Calculated properties

CdHgZnTe₃ [Cm, No. 8], Cm chemical order, 57% hetero-pairs / HSE03 (remark: doubtful: it includes the strain energy of another functional's geometry) / energy relative to the Cm ordering with 71% unlike pairs: 0.012 meV atom⁻¹